Computed values

The (010) surface of cotunnite-type CaH2 in Pnma (3.5 Å film) was studied in SCAN, where its electron affinity equals 1.53 eV.

Ga4AlAs5(100) in Imm2, no. 44 (8.1 Å film) was studied in DFT (PBEsol), where its VBM depth below vacuum equals 5.07 eV.

defect chalcopyrite CdAl2Se4 in I-4 was studied in DFT (r2SCAN), where its lattice parameter along the a axis equals 5.821 Å and its lattice constant c equals 10.76 Å. Experimentally, CdAl2Se4 (I-4) has a = 5.747, c = 10.68 Å (defect chalcopyrite, 298 K).

The Zr_Hf defect in HfMoN2 in P-6m2, no. 187 (1 in 9) was studied in PET-MAD-S 1.6 (machine-learned potential), where its energy of substitution equals 0.04 eV.

HfZrCO(11-20) in R3m, no. 160 (4.9 Å film) was studied in DFT (PBEsol), where its surface energy equals 2.85 J/m².

TiSiC2(11-20) in P3m1, no. 156 (8.1 Å film) was studied in RPBE, where its electron affinity equals 3.18 eV.

Within BLYP, the Vac_Ir× defect (site 1 of 4) in IrAl in P3m1, no. 156 (under -3% of biaxial strain in the (0001) plane, 32-atom cell, Ir-rich) (remark: doubtful: it includes the strain energy of another functional's geometry) is found to have a defect formation enthalpy ΔH_f of 0.23 eV.

Within DFT (PBEsol), AlYO3 in P3m1, no. 156 is found to have an enthalpy of formation of -3.09 eV/atom. Experimentally, AlYO3 (perovskite, Pnma) has a formation enthalpy of -1813.4 kJ/mol, or -3.7589 eV/atom (298 K).

The Nb_Ti defect in TiO (titanium monoxide) in P6_3/mmc, no. 194 (1 in 18) was studied in DFT (PBEsol), where its density of states within about 0.4 eV of the Fermi energy equals 0.440 states/eV per atom.

Within DFT (r2SCAN), RuCoNiGe6(11-20) in P3m1, no. 156 (8.1 Å film) (remark: doubtful: it includes the strain energy of another functional's geometry) is found to have a surface energy of 1.08 J/m².

The (111) surface of HfRh3 in Pm-3m (6.8 Å film) was studied in DFT (PBE), where its density of states within about 0.2 eV of the Fermi energy equals 1.169 states/eV per atom.

Within DFT (PBEsol), the (111) surface of NiSi2 in Fm-3m (9.4 Å film) is found to have a work function φ of 4.60 eV. In the lab, NiSi2 (Fm-3m) shows a work function of 5.03 eV.